Simulation summary

Within PBE, bismuth at the indium position (Bi_In) in damiaoite (PtIn2) (1 of 16 replaced) is found to have a lattice parameter a of 6.499 angstrom, a mean distance between the dopant and its 4 nearest neighbours of 2.863 angstrom and an atomic volume change ΔΩ/Ω0 of 1.520 %.

Within PBEsol, orthorhombic Fe2Co3Ni3 [Fmmm, No. 69] is found to have a lattice parameter a of 6.934 angstrom, a unit-cell parameter b of 6.974 angstrom and a unit cell dimension c of 7.004 angstrom.

Within PBEsol, a (001) film of TiSi2 (about 7 Å thick) is found to have a lattice parameter a of 3.522 angstrom, a unit-cell parameter b of 13.37 angstrom, an average nearest-neighbor distance ⟨dNN⟩ of 2.458 angstrom and an out-of-plane distance between the outermost atoms of 5.544 angstrom.

F substituting for O in rutile TiO2 [P42/mnm] (1 in 16) was studied in PBEsol, where its lattice parameter a equals 4.615 angstrom, its unit cell dimension c equals 2.949 angstrom, its mean distance between the dopant and its 3 nearest neighbours equals 2.140 angstrom and its atomic volume change ΔΩ/Ω0 equals 1.137 %.